Simulation summary

r2SCAN+rVV10 gives a wurtzite-type Al0.67Sc0.33N(0001) capacitor with Ti-terminated TiN(111) electrodes at zero bias (8 cation planes thick, ordered alloy with zigzag chains of the rarer cation, rock-salt TiN strained to fit the film, abrupt single-domain model, polarized from bottom to top, with one added H atom in the layer of cation plane 6 from the bottom, one per 55 Å², neutral cell, planes counted from the interface that the polarization points away from) (remark: not checked against measurements; the electrode is strained by up to 5.6%) a layer-resolved density of states at EF for cation layer 1 of 0.048 per eV per cation, a layer-resolved density of states at EF for cation layer 2 of 0.0080 per eV per cation, a layer-resolved density of states at EF for cation layer 3 of 0.00087 per eV per cation, a layer-resolved density of states at EF for cation layer 4 of 0.00017 per eV per cation, a layer-resolved density of states at EF for cation layer 5 of 0.00013 per eV per cation and a layer-resolved density of states at EF for cation layer 6 of 0.00069 per eV per cation.
r2SCAN+rVV10 gives a wurtzite Al0.67Sc0.33N(0001) capacitor with short-circuited W(110) electrodes (8 cation planes thick, ordered alloy with zigzag chains of the rarer cation, bcc W strained to fit the film, abrupt single-domain model, with 2/3 N added for each outermost cation at its top interface, polarized toward the top interface, planes counted from the interface that the polarization points away from) (remark: not checked against measurements) a layer-resolved density of states at EF for cation layer 1 of 0.049 per eV per cation, a layer-resolved density of states at EF for cation layer 2 of 0.0045 per eV per cation, a layer-resolved density of states at EF for cation layer 3 of 0.00057 per eV per cation, a layer-resolved density of states at EF for cation layer 4 of 7.4e-05 per eV per cation, a layer-resolved density of states at EF for cation layer 5 of 7.1e-05 per eV per cation and a layer-resolved density of states at EF for cation layer 6 of 0.00035 per eV per cation.
r2SCAN+rVV10 gives a shorted capacitor of polar (Pca21) Hf0.5Zr0.5O2 (001) between Ti-ended TiN(111) electrodes (8 cation planes thick, ordered alloy, rock-salt TiN strained to fit the film, abrupt single-domain model, polarization counted from cubic fluorite, with 1/2 O removed and 1/2 N added for each outermost cation at its top interface, polarized away from the top interface, planes counted from the interface that the polarization points away from) (remark: not checked against measurements; the film became distorted at an interface) a layer-resolved density of states at EF for cation layer 1 of 0.10 per eV per cation, a layer-resolved density of states at EF for cation layer 2 of 0.0078 per eV per cation, a layer-resolved density of states at EF for cation layer 3 of 0.00074 per eV per cation, a layer-resolved density of states at EF for cation layer 4 of 0.00016 per eV per cation, a layer-resolved density of states at EF for cation layer 5 of 0.00090 per eV per cation and a layer-resolved density of states at EF for cation layer 6 of 0.013 per eV per cation.
r2SCAN+rVV10 gives a wurtzite Ga0.67Sc0.33N(0001) capacitor with short-circuited Ag(111) electrodes (thickness 8 cation layers, zigzag-chain ordering of the minority cation, fcc-Ag strained to the film's in-plane lattice, single domain, abrupt interfaces, P pointing from the first layer to the last) (remark: not checked against measurements) a layer-resolved density of states at EF for cation layer 1 of 0.0090 per eV per cation, a layer-resolved density of states at EF for cation layer 2 of 0.0022 per eV per cation, a layer-resolved density of states at EF for cation layer 3 of 0.00030 per eV per cation, a layer-resolved density of states at EF for cation layer 4 of 8.5e-05 per eV per cation, a layer-resolved density of states at EF for cation layer 5 of 0.00019 per eV per cation and a layer-resolved density of states at EF for cation layer 6 of 0.0013 per eV per cation.
r2SCAN+rVV10 gives tetragonal (P4mm) PbTiO3(001) sandwiched between short-circuited Ag(001) electrodes (film of 16 cation planes ending in TiO2 below and PbO above, silver (fcc) electrodes adopting the film's in-plane lattice, abrupt single-domain model, polarized toward the top interface by spontaneous reversal from the opposite polarity, planes counted from the interface P points away from) (remark: not checked against measurements; the electrode is strained by up to 5.0%) a layer-resolved density of states at EF for cation layer 1 of 0.017 per eV per cation, a layer-resolved density of states at EF for cation layer 2 of 0.0044 per eV per cation, a layer-resolved density of states at EF for cation layer 3 of 0.0014 per eV per cation, a layer-resolved density of states at EF for cation layer 4 of 0.00030 per eV per cation, a layer-resolved density of states at EF for cation layer 5 of 8.3e-05 per eV per cation and a layer-resolved density of states at EF for cation layer 6 of 2.7e-05 per eV per cation.
r2SCAN+rVV10 predicts that a PbZr0.5Ti0.5O3(001) slab in the tetragonal P4mm phase between two O-terminated RuO2(101) contacts held at equal potential (11 cation planes thick, ending in (Zr,Ti)O2, ordered alloy, rutile RuO2 strained to fit the film, abrupt single-domain model, planes counted from the interface that the polarization points away from) (remark: not checked against measurements; the electrode is strained by up to 5.5%; an electrode reconstructed) has a layer-resolved density of states at EF for cation layer 1 of 0.044 per eV per cation, a layer-resolved density of states at EF for cation layer 2 of 0.0082 per eV per cation, a layer-resolved density of states at EF for cation layer 3 of 0.0010 per eV per cation, a layer-resolved density of states at EF for cation layer 4 of 0.00028 per eV per cation, a layer-resolved density of states at EF for cation layer 5 of 5.4e-05 per eV per cation and a layer-resolved density of states at EF for cation layer 6 of 2.4e-05 per eV per cation.
r2SCAN+rVV10 gives a shorted capacitor of polar (Pca21) ZrO2 (001) between Ti-ended TiB2(0001) electrodes (8 cation planes thick, AlB2-type TiB2 strained to fit the film, abrupt single-domain model, polarization counted from cubic fluorite, planes counted from the interface that the polarization points away from) (remark: not checked against measurements; the film became distorted at an interface) a layer-resolved density of states at EF for cation layer 1 of 0.12 per eV per cation, a layer-resolved density of states at EF for cation layer 2 of 0.012 per eV per cation, a layer-resolved density of states at EF for cation layer 3 of 0.0014 per eV per cation, a layer-resolved density of states at EF for cation layer 4 of 0.00073 per eV per cation, a layer-resolved density of states at EF for cation layer 5 of 0.0031 per eV per cation and a layer-resolved density of states at EF for cation layer 6 of 0.037 per eV per cation.